* W2AgBaO8 in P-1: r2SCAN and HSE06 centre of the most intense infrared absorption band 577 1/cm, intensity of the strongest IR band 3491 km/mol, total integrated IR intensity 11315 km/mol, highest polar LO phonon frequency 944 1/cm
* BaZnC2N4 in Pbca: r²SCAN centre of the most intense infrared absorption band 2042 1/cm, intensity of the strongest IR band 3493 km/mol, total integrated IR intensity 7980 km/mol, highest polar LO phonon frequency 2145 1/cm
* PdGeTeO6 in P-31c: r2SCAN and HSE06 centre of the most intense infrared absorption band 545 1/cm, intensity of the strongest IR band 2343 km/mol, total integrated IR intensity 6086 km/mol, highest polar LO phonon frequency 732 1/cm
* BiLa3O7 in Cmcm: r²SCAN centre of the most intense infrared absorption band 217 1/cm, intensity of the strongest IR band 1510 km/mol, total integrated IR intensity 9638 km/mol, highest polar LO phonon frequency 614 1/cm